Calculated properties

- Sc3In2AlN6 in P2/m: DFT (PBEsol) polycrystalline shear wave velocity 4.790 km s⁻¹, elastic Debye temperature θD 705.6 K
- PbGeSi3 in R3m, lattice fixed to that of SnGeSi3: r2SCAN meta-GGA softest optical mode frequency at q = 0 (negative if unstable) 33.98 cm⁻¹
- palladium nickel silicide (PdNiSi) in P4/nmm: r2SCAN+rVV10 ΔHf -0.66 eV/atom
- copper indium aluminum telluride (Cu2InAlTe4) in I-4: DFT (PBEsol) hole effective mass (harmonic mean over directions) 0.146 m_e, polycrystalline shear modulus in the Voigt-Reuss-Hill approximation 22.99 GPa, aggregate Young's modulus Y (VRH) 60.43 GPa, single-crystal elastic constant C11 74.21 GPa, single-crystal elastic constant C12 44.63 GPa
- rubidium zinc antimonide (RbZnSb) in P-6m2: r2SCAN meta-GGA calculated band gap Eg 0.79 eV
- lead silicide (PbSi5) in Imm2: PET-OMAD-S (machine-learned potential) incompressibility 72 GPa
- tantalum rhodium boride (TaRh2B4) in Immm: HSE06 hybrid DFT softest optical mode frequency at q = 0 (negative if unstable) 110.4 cm⁻¹
- barium yttrium silver sulfide (BaYAgS3) in Cmcm: HSE06 hybrid DFT calculated direct gap Eg,dir 2.842 eV
- CoTeI in Pmmn, at 1 gigapascals: r2SCAN meta-GGA average DOS within approximately ±0.2 eV of the Fermi level 0.359 states/eV per atom
- InSbSSe2 in P3m1, +3% shear strain between [11-20] and [1-100]: HSE06+D3(BJ) calculated direct gap Eg,dir 0.739 eV, energy relative to the unstrained structure 1.741 meV per atom, shearing stress (τ) 0.752 GPa
- NiAs-type MgSe in P63/mmc: r2SCAN+D4 ε∞ (isotropic average) 5.816, n∞ (orientational average) 2.412, ne − no -0.003; vs measured: MgSe (phase not stated): refractive index 2.44 (at 589 nm); MgSe (rock-salt, Fm-3m): electronic permittivity 5.95
- Ca-Ir-Ga-Mg compound CaIrGaMg in R3m: r2SCAN meta-GGA basal-plane ρλ 11.44 10⁻¹⁶ Ω m², ρ × λ parallel to the c axis 30.36 10⁻¹⁶ Ω m²